Simulation summary

CaO4Ti2 in Cmcm, Ag_Ca, 1 of 6 replaced
functional: PET-MAD-S 1.6 (machine-learned potential)
ΔE_sub: 4.3 eV

RhSr2Zn in R3m, v_Zn^×, pure-element reservoirs, 28-atom supercell
functional: DFT-HSE06
remark: doubtful: it includes the strain energy of another functional's geometry
E_f: 1.3 eV

CoGe2La, thin film exposing the (001) face, about 8 Å thick, with copper in place of the outermost cobalt
functional: DFT-HSE06
work function Φ: 3.9 eV

CuHfInSe4 in Imma, Mn_Cu, 1 of 4 replaced
functional: DFT-PBEsol
ΔE_sub: 0.2 eV

Ag2InS4Tl in I-4
functional: DFT-r2SCAN
remark: doubtful: the gap is so narrow that the bands may be inverted
directionally averaged hole effective mass (harmonic mean): 0.144 m_e

tetragonal thallium monosulfide in I4/mcm, (101) facet, 7.7-Å-thick slab
functional: SCAN
EA: 3.8 eV

Y3Sc4InN8 in P-4m2, neutral Sc vacancy (site 1 of 3), 32-atom cell
functional: r2SCAN+D3(BJ)
remark: doubtful: the moment doesn't fit the electron count, so bands are partly filled on this k-mesh
calculated maximum gap around the Fermi energy: 0.899 eV
calculated energy separation between the highest filled and lowest empty states: 0.000 eV

ordered Zr0.5Ti0.5Se2 in P2/m, Nb_Zr, 1 of 4 replaced
functional: r2SCAN+D3(BJ)
a-axis length: 6.098 Å
b-axis length: 3.629 Å
cell length c: 6.285 Å
doped-site bond distance d_avg, averaged over the 6 nearest neighbours: 2.593 Å
volumetric strain based on volume per atom: -2.095 %